Calculated properties

r2SCAN gives P incorporated on the Si sublattice (site 2 of 9) in ordered Ge0.5Si4.5C [#25] (1-in-36 replacement) a density of states within about 0.4 eV of the Fermi energy of 0.114 states/eV per atom.